| formula | symmetry | system | method | EA [eV] |
|---|---|---|---|---|
| orthorhombic ordered AgTe0.5S1.5(010) | Cmc21, No. 36 | top layer S, then Te and Ag2S2, from the bulk band edges | HSE06 | 3.60 |